r2SCAN on HSE06 geometries run on 4H-SiC in P6₃mc, hexagonal, Sc–F complex (Sc_{Si}–F_{C}), 4H host, C-sublattice h site and Si-sublattice k site, +1 charge state, spin-1/2, near-Cs symmetry finished: sum of C atomic spin populations = 0.23 electrons, sum of F atomic spin populations = 0.11 electrons, sum of Sc atomic spin populations = 0.10 electrons, sum of Si atomic spin populations = 0.57 electrons